First-principles data

Within r²SCAN, monoclinic AuRhSe4 in P2/m, #10 is found to have an average volume per atom of 22.1 Å3/atom.
Within r²SCAN, tetragonal Y2RuGe2 in P4/mbm, #127 is found to have an average volume per atom of 19.9 Å3/atom.
monoclinic CuMnP2Se6 in C2, #5 was studied in r²SCAN+rVV10, where its average volume per atom equals 22.6 Å3/atom.
Within r²SCAN+rVV10, rhombohedral ordered LiSn0.5Ge0.5Br3 in R3, #146 is found to have an average volume per atom of 28.4 Å3/atom.